Calculated properties

r²SCAN predicts that the K_i defect in ZrHfO4 [Cmmm, No. 65] (remark: this charge state isn't settled) has a shortest K–O bond length, q = 0 of 2.29 Å, a shortest K–O bond length, q = -2 of 2.30 Å and a shortest K–O bond length, q = -3 of 2.30 Å.